orthorhombic Y$_{4}$PtGa$_{3}$ in Imm2; linear response in r²SCAN; electron-phonon coupling constant 0.38
orthorhombic HfGeS$_{3}$ in Pnma; a learned potential, harmonic, on a structure that the potential relaxed and DFT didn't; frequency of the softest zone-centre optic mode with a machine-learning interatomic potential (negative when imaginary) 27 cm^-1; highest Γ-point phonon frequency without LO-TO splitting (machine-learning potential) 349 cm^-1; lowest vibrational wavenumber among modes that double the unit cell (machine-learned force field, negative when imaginary) 19 cm^-1; largest imaginary phonon frequency from a machine-learning potential (given as negative, 0 if none) 0 cm^-1; phonon ω$_{max}$ (MLIP) 349 cm^-1; average vibrational frequency calculated with a machine-learned force field 203 cm^-1
tetragonal HgGa$_{4}$As$_{4}$S in I$\bar{4}$, temperature: 300, grain: 20, mass of: Hg, mass: 69.7; Boltzmann equation in r²SCAN+rVV10, with Hg's mass set to 69.7; κ$_{l}$,avg (T = 300 K, grain size 20 nm, BTE/r2SCAN, mass of one species altered) 1.52 W/m-K
ZrFeAl in Amm2; r²SCAN; attenuation length at a wavelength of 30.4 nm from time-dependent DFT 12.3 nm; attenuation length at a wavelength of 58.4 nm from time-dependent DFT 29.7 nm; R(30.4 nm) from TDDFT 1.83 %; R(58.4 nm) from TDDFT 4.65 %
Cs3VF8 in P63mc; r²SCAN+U; minimum principal strain per unit electric field along the polar axis 2.2 pC/N; max. piezoelectric shear coefficient d$_{shear}$ 10.3 pC/N
YPt4 in Imma; r²SCAN; magnetization M 0.00 Bohr magnetons per atom
rhombohedral ZnAlSbTe in R3m; HSE; magnetization M 0.00 Bohr magnetons per atom
tetragonal V$_{4}$Ru$_{5}$Zn in P4/mmm; r²SCAN (remark: the magnetic order is undecided); magnetization M 0.15 Bohr magnetons per atom
orthorhombic CsMgScSe$_{3}$ in Cmcm; r²SCAN; magnetization M 0.00 Bohr magnetons per atom
Sc5Sb3 in P63/mcm; r²SCAN (remark: the magnetic order is undecided); largest local moment 0.36 μ_B; μ$_{0M}$ 0.08 T; abs((N_↑ − N_↓)/(N_↑ + N_↓)) at E$_{F}$ 1 %; E(lowest non-FM order) − E(FM) 2 meV per magnetic atom
monoclinic K$_{5}$Hg$_{2}$Te$_{5}$ in C2/m; r²SCAN+rVV10; calculated density 4.61 g/cm^3; E$_{compound}$ − E$_{competing}$ phases 100 meV per atom; cohesive energy 2.36 eV atom⁻¹; density of states at the Fermi level 0.30 per eV per atom
SbP2O7 in P21/c; r²SCAN; modulus of rigidity 36 GPa; Young's modulus 86 GPa
trigonal Ba$_{3}$ZnTiWO$_{9}$ in P3m1; r²SCANh (remark: without LO-TO splitting); highest phonon wavenumber at q = 0 (without LO–TO splitting) 820 cm^-1
orthorhombic BaCaMgAs$_{2}$ in Cmc2$_{1}$; DD-r²SCANH with spin-orbit coupling; computed energy band gap 1.49 eV
tetragonal Co$_{2}$ZnSi in P4/mmm; GGA-PBEsol; modulus of rigidity 95 GPa; Young's modulus 247 GPa
(100)-oriented monoclinic K$_{3}$EuV$_{2}$O$_{8}$ surface in P2$_{1}$/m; r²SCAN; γ$_{surf}$ 0.39 J/m^2
Nb2Co3Si in P63/mmc; r²SCAN; hyperbolic window width ΔE 0.00 eV; CIE 1976 a,b chroma 2; lightness index L* 80.5; a* -1; b* component in CIE L*a*b* color space -2; lowest principal plasma energy 2.91 eV
(10$\bar{1}$1)-oriented rhombohedral Sc$_{6}$Mg$_{3}$O surface in R$\bar{3}$m; r²SCAN; γ$_{surf}$ 0.97 J/m^2
cubic Y$_{4}$MnGa$_{12}$ in Im$\bar{3}$m; r²SCAN; heat of formation -0.57 eV atom⁻¹
(0001)-oriented rhombohedral Ni$_{3}$Pd$_{4}$ surface in R$\bar{3}$m; r²SCAN; work function φ 4.64 eV
MgCo4Zn in F-43m, double counting: fixed, bands: r2scan, kelvin: 600, wavelength: 5000; r²SCAN+DMFT at 600 K with a fixed double counting, paramagnetic, from the conductivity under 0.5 eV; ħω_p (DMFT, σ(ω) integrated from 0 to 0.5 eV) 5.05 eV
(101)-oriented tetragonal MgHg$_{2}$ZnSe$_{4}$ surface in I$\bar{4}$; r²SCAN+rVV10; γ$_{surf}$ 0.54 J/m^2
Sr2TmNbO6 in Imm2; HSE06 with independent particles; Abbe number ν$_{d}$ calculated with HSE06 bands 33.5; ion-clamped IPA dielectric constant computed on HSE06 bands 3.83; optical absorption coefficient at 193 nm (HSE06 bands) 64.77 per μm
hexagonal Zr$_{5}$Sn$_{3}$O in P6$_{3}$/mcm; r²SCAN; average volume per atom 19.8 A^3/atom
monoclinic CaLaCrTiO$_{6}$ in Cm; r²SCAN (remark: without LO-TO splitting); highest phonon wavenumber at q = 0 (without LO–TO splitting) 773 cm^-1
monoclinic Cu$_{3}$In$_{2}$GaSe$_{6}$ in C2; r²SCAN; r2SCAN Boltzmann-transport lattice thermal conductivity κ$_{l}$ along the best-conducting direction at room temperature 5.75 W/m-K
monoclinic K$_{2}$WO$_{4}$ in C2/m; r²SCAN+rVV10; calculated density 4.36 g/cm^3; E$_{compound}$ − E$_{competing}$ phases -86 meV per atom; cohesive energy 5.46 eV atom⁻¹; vs experimental value: density = 4.208 g/cm³ (monoclinic)
Pu2AlSi2 in Immm, (112) surface; r²SCAN; work function φ 3.64 eV
NbPdSi in Pnma; r²SCAN; calculated density 8.36 g/cm^3; E$_{compound}$ − E$_{competing}$ phases -19 meV per atom; cohesive energy 5.78 eV atom⁻¹; density of states at the Fermi level 0.55 per eV per atom
(010)-oriented orthorhombic LaIrIn$_{2}$ surface in Pbcm; r²SCAN; work function φ 3.12 eV
Y4AsTe3 in Cmmm; r²SCAN with the coupling to phonons; Sommerfeld constant γ from r2SCAN 10.78 mJ/(mol K²)
monoclinic Mg$_{3}$Te$_{2}$S in Cc; r²SCAN+rVV10; lattice thermal conductivity along the a axis at room temperature from the Boltzmann transport equation with r2SCAN 7.61 W/m-K; κ$_{L}$ along b at room temperature (r2SCAN, phonon BTE) 6.35 W/m-K; c-axis lattice thermal conductivity at room temperature from the Boltzmann transport equation with r2SCAN 7.42 W/m-K; phonon mean free path at 50% cumulative lattice thermal conductivity at room temperature (BTE, r2SCAN) 126.3 nm; direction-averaged phonon thermal conductivity of the isotopically pure crystal at room temperature from the Boltzmann transport equation with r2SCAN 7.34 W/m-K; Γ$_{4ph}$/Γ$_{total}$ of heat-carrying phonons at room temperature (r2SCAN, BTE) 12.8 %